Calculated properties

- c-BN, N(B) defect, charge -1, spin 1/2, about Cs symmetry: HSE06 net spin on all the B atoms 0.03 electrons, net spin on all the N atoms 0.97 electrons